ScAlN₂(010) [wurtzite (10-10)]/Cu₂O(110) / r2SCAN+rVV10 with HSE06 band edges / VBM of ScAlN₂ relative to Cu₂O -0.336 eV / CBM of ScAlN₂ relative to Cu₂O 1.92 eV
R-3m NaScO2(0001) on P63/mmc MoSe2(0001) / r2SCAN+rVV10 with HSE06 band edges / VBM of NaScO₂ relative to MoSe₂ 0.0751 eV / CBM of NaScO₂ relative to MoSe₂ 4.46 eV
TeO₂(100)/ZrGeO₄(001) / r2SCAN+rVV10 with HSE06 band edges / VBM of TeO₂ relative to ZrGeO₄ 1.83 eV / CBM of TeO₂ relative to ZrGeO₄ 0.131 eV
RbLuO₂(0001)/MoSe₂(0001) / r2SCAN+rVV10 with HSE06 band edges / VBM of RbLuO₂ relative to MoSe₂ 0.411 eV / CBM of RbLuO₂ relative to MoSe₂ 4.18 eV